Within DFT-r2SCAN, neutral V_Se in ordered ScSe₀.₂₅S₀.₇₅ (space group Pm3̄m, No. 221) (32-atom cell, from the pure elements) (remark: doubtful) is found to have an energy of formation of 3.39 eV.
A neutral C-on-Cl antisite (site 1 of 3) in Sr6CSeCl6 (space group P4/mmm) (28-atom cell, from the pure elements) was studied in DFT-r2SCAN, where its energy of formation equals 7.54 eV.
Within DFT-HSE06, a neutral B vacancy in ScNb2B6 (space group P-31m) (54-atom cell, from the pure elements) (remark: doubtful: it includes the strain energy of another functional's geometry) is found to have an energy of formation of 1.77 eV.
Within r²SCAN+rVV10, neutral V_Ta (site 1 of 4) in C₃MoNbTa₄ (space group P3m1, No. 156) (36-atom cell, from the pure elements) (remark: doubtful: it includes the strain energy of another functional's geometry) is found to have an energy of formation of 5.29 eV.
Within PET-OMat-S (machine-learned potential), neutral V_Ni (7-fold site) in Ni₃Si₂Sr (space group P6₃/mmc, No. 194) (36-atom cell, from the pure elements) is found to have an energy of formation of 1.32 eV.
Within DFT-r2SCAN, neutral V_Al (site 3 of 3) in Al₅InP₆ (space group C222, No. 21) (24-atom cell, from the pure elements) is found to have an energy of formation of 5.41 eV.
Within MS-B86bl, neutral V_Pt (site 1 of 4) in CuPt₂ (space group P3m1, No. 156) (36-atom cell, Pt-rich) (remark: doubtful: it includes the strain energy of another functional's geometry) is found to have an energy of formation of 1.63 eV.
Within MS-PBEl, neutral Srᵢ in In₈Sr (space group I4/mmm, No. 139) (27-atom cell, In-rich) (remark: doubtful: it includes the strain energy of another functional's geometry) is found to have an energy of formation of 1.30 eV.
Within DFT-HSE06, neutral V_Si in C₃SiZr₄ (space group P6₃/mmc, No. 194) (64-atom cell, from the pure elements) (remark: doubtful: it includes the strain energy of another functional's geometry) is found to have an energy of formation of 2.05 eV.
Neutral Gaᵢ in GaTi (space group P1̄, No. 2) (32-atom cell, Ti-rich) was studied in MACE-MPA-0 (machine-learned potential), where its energy of formation equals 2.13 eV.
Neutral Cᵢ in β-Po (32-atom cell, from the pure elements) was studied in optB88-vdW (remark: doubtful: it includes the strain energy of another functional's geometry), where its energy of formation equals 5.16 eV.
Neutral V_Ga (4-fold site) in Ga₂InO₆Sc (space group Cm, No. 8) (30-atom cell, from the pure elements) was studied in DFT-HSE06, where its energy of formation equals 9.39 eV.
Within SCAN, neutral V_In in InNi₃S₂Sn (space group R3̄m, No. 166) (28-atom cell, from the pure elements) (remark: doubtful: it includes the strain energy of another functional's geometry) is found to have an energy of formation of 1.47 eV.
Within DFT-r2SCAN, neutral Br_S (3-fold site) in Bi₂Br₂MgMnS₄ (space group C2/m, No. 12) (30-atom cell, from the pure elements) (remark: not the ground state) is found to have an energy of formation of 0.80 eV.
A neutral Ba vacancy (site 2 of 3) in Ba7BiSb2O2 (space group I4/mmm) (24-atom cell, from the pure elements) was studied in DFT-HSE06 (remark: doubtful: it includes the strain energy of another functional's geometry), where its energy of formation equals 1.13 eV.
Within DFT-r2SCAN, neutral In_Ag in Ag₄In₈Sr (space group C2/m, No. 12) (26-atom cell, from the pure elements) is found to have an energy of formation of 0.51 eV.
Within DFT-r2SCAN, neutral Cu_Mn in Cu₃MnTe₄ (space group P4̄3m, No. 215) (32-atom cell, from the pure elements) is found to have an energy of formation of 1.26 eV.
A neutral Zn-on-Bi antisite in ZnBi2O6 (space group P-31m) (27-atom cell, from the pure elements) was studied in DFT-PBEsol, where its energy of formation equals 3.17 eV.
Within PET-OMat-S (machine-learned potential), neutral Al_Ni in AlCoNbNi (space group F4̄3m, No. 216) (32-atom cell, from the pure elements) is found to have an energy of formation of 0.36 eV.
Neutral As_Zr in half-Heusler AsIrZr (48-atom cell, from the pure elements) was studied in PET-OMAD-S (machine-learned potential), where its energy of formation equals 1.90 eV.
A neutral Al-on-Na antisite in Na2H4AlO4Cl (space group P4/nmm) (48-atom cell, from the pure elements) was studied in PBEsol+D3(BJ) (remark: doubtful: it includes the strain energy of another functional's geometry), where its energy of formation equals 4.39 eV.
A neutral Mo-on-Ni antisite in double perovskite Ba2MoNiO6 (space group Fm-3m) (40-atom cell, from the pure elements) was studied in DFT-r2SCAN (remark: not the ground state), where its energy of formation equals -1.08 eV.
Within PET-OMat-S (machine-learned potential), a neutral Pd-on-Cu antisite (site 3 of 4) in Sc3PdCu8 (space group P3m1) (36-atom cell, from the pure elements) is found to have an energy of formation of -0.80 eV.
Within SOGGA, neutral Teᵢ in Cd₂MgSe₂Te (space group P3m1, No. 156) (24-atom cell, from the pure elements) is found to have an energy of formation of 1.81 eV.